* Au4PbTi11 (I4_1/amd), far pair: BEEF-vdW density of states within about 0.4 eV of the Fermi energy 1.163 states/eV per atom
* Al3Pt2Y (P-3m1), zinc dopant on an aluminum site (Zn_Al), 1 in 27: r2SCAN+SOC density of states within about 0.4 eV of the Fermi energy 0.357 states/eV per atom
* WNbS3Te (Pmm2): r2SCAN+rVV10 density of states within about 0.4 eV of the Fermi energy 0.388 states/eV per atom
* Pd2In3 (P-3m1): HSE06 density of states within about 0.4 eV of the Fermi energy 0.225 states/eV per atom
* Al4RhMg2Ge2 (C2/m), neutral germanium monovacancy (V_Ge), 36-atom cell: optB86b-vdW density of states within about 0.4 eV of the Fermi energy 0.275 states/eV per atom
* Ga2ZnCo3 (P4/mmm): r²SCAN density of states within about 0.4 eV of the Fermi energy 0.447 states/eV per atom, G_H 103.0 GPa, aggregate Young's modulus Y (VRH) 263.1 GPa, elastic modulus C11 289.4 GPa, elastic modulus C12 152.0 GPa, elastic modulus C13 148.9 GPa
* Al5InN3P3 (P3m1), germanium dopant on a phosphorus site (Ge_P) (next to 3 Al and 1 In), 1 in 12: r²SCAN density of states within about 0.4 eV of the Fermi energy 0.080 states/eV per atom
* Ni3RuY2P4 (P-4m2), neutral phosphorus monovacancy (V_P) (site 1 of 3), 30-atom cell: r²SCAN density of states within about 0.4 eV of the Fermi energy 0.483 states/eV per atom
* Al6PtCoNb4 (P-3m1): MS-PBEl density of states within about 0.4 eV of the Fermi energy 0.547 states/eV per atom
* Sn2Co (I4/mcm): BEEF-vdW density of states within about 0.4 eV of the Fermi energy 0.638 states/eV per atom
* Cu2SrO3 (Cmmm), bromine dopant on an oxygen site (Br_O) (6-fold site), 1 in 18: vdW-DF3-opt2 density of states within about 0.4 eV of the Fermi energy 0.321 states/eV per atom
* GeSi2C2Sn (P6_3mc), arsenic dopant on a tin site (As_Sn), 1 in 8: PBEsol density of states within about 0.4 eV of the Fermi energy 0.190 states/eV per atom
* L12 Fe3Ge, silver dopant on a germanium site (Ag_Ge), 25% Ag: HSE06 density of states within about 0.4 eV of the Fermi energy 0.546 states/eV per atom, spin polarization near E_F -51.44 %, total spin moment per cell 34.49 μ_B, largest on-site spin moment 3.050 μ_B
* Au2Nb3 (I4/mmm), silicon dopant on a niobium site (Si_Nb) (next to 5 Au and 9 Nb), 3.7% Si: PBEsol density of states within about 0.4 eV of the Fermi energy 0.641 states/eV per atom
* rutile-type WO2, sulfur dopant on an oxygen site (S_O), 6.25% S: WC (remark: doubtful: the cells may differ in a second way, such as a distortion that only some of them made, so their differences needn't come from the stated change) density of states within about 0.4 eV of the Fermi energy 0.311 states/eV per atom
* IrNiCuS4 (Imma): r²SCAN density of states within about 0.4 eV of the Fermi energy 0.462 states/eV per atom
* Mo3VSe7Te (P3m1), S substituting for Se (site 4 of 7), 1 in 21: r²SCAN density of states within about 0.4 eV of the Fermi energy 0.181 states/eV per atom, spin polarization near E_F -8.65 %, total spin moment per cell 3.021 μ_B, largest on-site spin moment 1.078 μ_B
* Rh4HfLa2Ge3 (P-4m2): vdW-DF2 density of states within about 0.4 eV of the Fermi energy 0.609 states/eV per atom
* rock-salt InN (Fm-3m), fluorine dopant on a nitrogen site (F_N), 12.5% F: PBEsol density of states within about 0.4 eV of the Fermi energy 0.148 states/eV per atom
* Cu3SbS4 (Pmn2_1), beryllium dopant on a copper site (Be_Cu) (site 2 of 2), 1 in 12: WC density of states within about 0.4 eV of the Fermi energy 0.397 states/eV per atom
* Hf4C3S (P6_3/mmc): PBEsol density of states within about 0.4 eV of the Fermi energy 0.263 states/eV per atom
* Ge2BiInTe5 (P3m1), Sn substituting for In, 1 in 4: r²SCAN density of states within about 0.4 eV of the Fermi energy 0.240 states/eV per atom
* AlRh3La2 (R-3m), neutral rhodium on the lanthanum site (Rh_La), 24-atom cell: vdW-DF-cx density of states within about 0.4 eV of the Fermi energy 0.529 states/eV per atom
* Pt3Ti2Zr3 (P6_3/mcm), neutral platinum on the zirconium site (Pt_Zr), 32-atom cell: mTASK density of states within about 0.4 eV of the Fermi energy 0.777 states/eV per atom
* Al2Ta4CN (P-3m1), phosphorus dopant on a nitrogen site (P_N), 1 in 4: LDA density of states within about 0.4 eV of the Fermi energy 0.333 states/eV per atom
* Al3Ti (C2/m): PBEsol (remark: doubtful: it relaxed to a cell whose proportions differ from the given one's by over 8%) density of states within about 0.4 eV of the Fermi energy 0.561 states/eV per atom
* InMg3 (P6_3/mmc), lead dopant on an indium site (Pb_In), 1 in 12: r2SCAN+rVV10 density of states within about 0.4 eV of the Fermi energy 0.406 states/eV per atom
* SnTi8GeN4O2 (Imm2): HSEsol density of states within about 0.4 eV of the Fermi energy 0.376 states/eV per atom, excess enthalpy over a mechanical mixture of P-6m2 Ti4SnN2O and P-6m2 Ti4GeN2O 4.109 meV/atom
* Cu4NiCa (P-6m2), magnesium dopant on a calcium site (Mg_Ca), 16.7% Mg: BLYP (remark: doubtful: the k-mesh, or the interpolation on it, may be too coarse) density of states within about 0.4 eV of the Fermi energy 0.363 states/eV per atom
* Pt3RhCa2 (R-3m), neutral hydrogen interstitial defect (H_i), 24-atom cell: MGGAC density of states within about 0.4 eV of the Fermi energy 0.506 states/eV per atom
* Mo2TaB2 (P4/mbm), aluminum dopant on a boron site (Al_B), 1 in 12: revTPSS density of states within about 0.4 eV of the Fermi energy 0.438 states/eV per atom
* Nb6TaC2N5 (P-6m2): PBEsol density of states within about 0.4 eV of the Fermi energy 0.372 states/eV per atom, G_H 198.4 GPa, aggregate Young's modulus Y (VRH) 494.2 GPa, elastic modulus C11 564.9 GPa, elastic modulus C12 223.0 GPa, elastic modulus C13 135.1 GPa